Computed values

DFT-LDA predicts that Sb substituting for Sn (site 2 of 2) in SnGe5 (space group P1) (1 in 6) has a calculated ε(lowest unoccupied) − ε(highest occupied) of 0.000 eV.
DFT (PBEsol) predicts that the neutral K self-interstitial in KTiPSe$_5$ (space group P-1) (32-atom host supercell) has a calculated ε(lowest unoccupied) − ε(highest occupied) of 0.000 eV.
MS1 predicts that CdZn3S3Te (space group P3m1) has a calculated ε(lowest unoccupied) − ε(highest occupied) of 0.000 eV.
DFT (PBEsol) gives a neutral O monovacancy (site 4 of 4) in YTiSi$_2$O$_7$ (space group C2) (33-atom host supercell) a calculated ε(lowest unoccupied) − ε(highest occupied) of 0.166 eV.
DFT (PBEsol) gives a N-for-O substitution in CdGeTeO$_6$ (space group P312) (1 out of 18) a calculated ε(lowest unoccupied) − ε(highest occupied) of 0.646 eV.
DFT-LDA predicts that a Ti-for-In substitution (next to 3 As and 1 P) in In$_4$Ga$_2$PAs$_5$ (space group C2) (1 out of 12) (remark: doubtful: the moment doesn't fit the electron count, so bands are partly filled on this k-mesh) has a calculated ε(lowest unoccupied) − ε(highest occupied) of 0.000 eV.
DFT-LDA predicts that a sheet of Hf3S2SeTe3 has a calculated ε(lowest unoccupied) − ε(highest occupied) of 0.000 eV.
HSE06 hybrid DFT predicts that a Sn-for-In substitution (next to 3 As and 1 Sb) in ordered InAs$_{0.875}$Sb$_{0.125}$ (space group I-42m) (1 out of 16) has a calculated ε(lowest unoccupied) − ε(highest occupied) of 0.000 eV.
vdW-DF3-opt1 gives tetragonal InTe (space group I4/mcm) a calculated ε(lowest unoccupied) − ε(highest occupied) of 0.000 eV.
r2SCAN meta-GGA gives a Sb-for-Ge substitution (site 1 of 2) in YGe$_2$NbO$_8$ (space group I-4m2) (1 out of 6) a calculated ε(lowest unoccupied) − ε(highest occupied) of 0.000 eV.
HSE06 hybrid DFT gives Ga7N4P3 (space group R3m) a calculated ε(lowest unoccupied) − ε(highest occupied) of 0.000 eV.
HSE06 hybrid DFT predicts that a N-for-O substitution (site 1 of 2) in K$_2$Zn$_3$O$_4$ (space group C2/c) (1 out of 16) has a calculated ε(lowest unoccupied) − ε(highest occupied) of 1.961 eV, a total spin magnetic moment of the cell of 1 μB and a maximum site-projected spin moment of 0.622 μB.
rev-vdW-DF2 predicts that a Be-for-As substitution in Sb$_2$AsS$_2$ (space group C2/m) (1 out of 6) (remark: doubtful: a missing or small moment may come from starting with too little spin, or none) has a calculated ε(lowest unoccupied) − ε(highest occupied) of 0.000 eV.
HSE06 hybrid DFT gives a Ge-for-As substitution (site 1 of 2) in ordered In$_{0.5}$Ga$_{0.5}$P$_{0.25}$As$_{0.75}$ (space group C2) (1 out of 12) a calculated ε(lowest unoccupied) − ε(highest occupied) of 0.000 eV.
HSE06 hybrid DFT predicts that the neutral Cl self-interstitial in haydeeite (MgH$_6$Cu$_3$O$_6$Cl$_2$) (36-atom host supercell) has a calculated ε(lowest unoccupied) − ε(highest occupied) of 0.000 eV, a total spin magnetic moment of the cell of 5 μB and a maximum site-projected spin moment of 0.693 μB.
PBEsol+U gives a neutral Sr monovacancy in Sr$_2$FeNbO$_6$ (space group P2$_1$/c) (40-atom host supercell) (remark: not the ground state) a calculated ε(lowest unoccupied) − ε(highest occupied) of 0.000 eV.